| Formula | Space group | System | Theory | Remark | Result | experimental value |
|---|---|---|---|---|---|---|
| Cu3Zn | C2/m | neutral Cu vacancy (site 2 of 3), 32-atom cell, Zn-rich | hybrid DFT (HSE06) | doubtful: it includes the strain energy of another functional's geometry | E<sub>f</sub> 0.73 eV | - |
| monoclinic Li2ZnGeS4 | Pc | bismuth substitutional on germanium, on 1 of 4 sublattice sites | hybrid DFT (HSE06) | - | calculated largest energy gap near the Fermi level 1.760 eV; calculated HOMO-LUMO gap 0.917 eV; total magnetization of the cell 1 Bohr magnetons; largest atomic spin magnetic moment 0.180 Bohr magnetons | undoped Li2ZnGeS4 (β, monoclinic, Pc): band gap = 3.49 eV |
| tetragonal NiBi<sub>2</sub>O<sub>6</sub>(001) slab | P4<sub>2</sub>/mnm, No. 136 | 9.8 Å thick | DFT-LDA | - | vacuum work function 5.35 eV | - |
| ScPtNiGa | P63mc | - | SOGGA | - | average DOS within approximately ±0.2 eV of the Fermi level 0.666 states/eV per atom | - |
| trigonal SrCu<sub>2</sub>Se<sub>2</sub>(11-20) slab | P-3m1, No. 164 | 10.3 Å thick | r2SCAN+D3(BJ) | - | VBM depth below vacuum 3.70 eV | - |
| trigonal Ni<sub>2</sub>AgCuAl<sub>6</sub> | P3m1, No. 156 | - | MACE-MPA-0 (machine-learned potential) | - | polycrystalline shear modulus in the Voigt-Reuss-Hill approximation 56.11 GPa; VRH Young's modulus 144.2 GPa; stiffness matrix element C11 189.8 GPa; stiffness matrix element C12 82.36 GPa; stiffness matrix element C13 69.62 GPa; stiffness matrix element C33 183.1 GPa | - |
| triclinic MgBeSi<sub>2</sub>AsP<sub>3</sub> | P1, No. 1 | - | DFT (PBEsol) | - | E<sub>form</sub> -0.31 eV per atom | - |
| Li2MnBr5 | Cm | Sn substituting for Mn, 1 in 4 | PET-OMat-S (machine-learned potential) | - | substitutional energy 0.31 eV | - |